Calculated properties

We ran PBE on Mg2Zn4SSe5 [#156] and found that its unit cell dimension a is 4.071 Å, its c lattice constant is 20.12 Å, its mass per unit volume is 4.238 g/cm3, its mean nearest-neighbour distance is 2.476 Å and its mean Zn–neighbor distance (4 nearest neighbors) is 2.475 Å. When W-site Ta (site 1 of 2) in Ti3W3Ir2 [#25] (8.33% Ta doping) is calculated with r2SCAN, the unit cell dimension a is 4.947 Å, the b lattice parameter is 5.042 Å, the c lattice constant is 4.984 Å, the average distance from the dopant site to its 14 nearest neighbors is 2.918 Å and the volume change per atom is 0.430 %. When W3MoS4Se4 [Pm] is calculated with r2SCAN+D3(BJ), the unit cell dimension a is 5.599 Å, the b lattice parameter is 3.232 Å, the c lattice constant is 12.75 Å, the mass per unit volume is 7.857 g/cm3, the mean nearest-neighbour distance is 2.446 Å and the cell angle beta (conventional cell) is 90.00 deg. When a (001)-oriented film of NiSi (slab thickness of about 9 Å) is calculated with PBEsol, the unit cell dimension a is 4.469 Å, the b lattice parameter is 4.469 Å, the mean nearest-neighbour distance is 2.310 Å and the distance between the outermost atomic planes is 7.633 Å. We ran PBEsol on ZnS [#119] (with -1% equibiaxial strain applied parallel to (001)) and found that its unit cell dimension a is 3.751 Å and its c lattice constant is 5.415 Å. When S substituting for Se (3-fold site) in As5SbSe2Te7 [P3m1] (1 in 6) is calculated with PBEsol, the unit cell dimension a is 4.010 Å, the c lattice constant is 28.56 Å, the average distance from the dopant site to its 3 nearest neighbors is 2.561 Å and the volume change per atom is -0.424 %. We ran PBE on W3Mo5N8 [Cm] and found that its unit cell dimension a is 9.967 Å, its b lattice parameter is 5.733 Å and its c lattice constant is 5.700 Å. We ran LDA on Al4P3As [Amm2] and found that its unit cell dimension a is 3.879 Å, its b lattice parameter is 7.764 Å and its c lattice constant is 10.96 Å. We ran PBE on Al4AsN3 [#215] and found that its unit cell dimension a is 4.747 Å. When Se-site Bi in PtSeTe [#156] (1-in-9 replacement) is calculated with PBE, the unit cell dimension a is 3.967 Å, the c lattice constant is 5.397 Å, the average distance from the dopant site to its 3 nearest neighbors is 2.791 Å and the volume change per atom is 4.022 %. We ran r2SCAN on Ti-site Ga in ordered Hf0.5Ti0.5O2 [#18] (1-in-4 replacement) and found that its unit cell dimension a is 4.697 Å, its b lattice parameter is 5.095 Å, its c lattice constant is 5.632 Å, its average distance from the dopant site to its 6 nearest neighbors is 2.008 Å and its volume change per atom is 0.380 %. When In3GaSe3S [#156] (at a (0001) biaxial strain of -1.6%, indices referred to the ordered structure's axes) is calculated with PBE+D3(BJ), the unit cell dimension a is 3.863 Å and the c lattice constant is 16.49 Å.